Calculated properties

As1 B2 K1 O6 (R-3) (on the lattice of KB2SbO6) was studied in HSE06 hybrid DFT, where its B0 equals 47 GPa.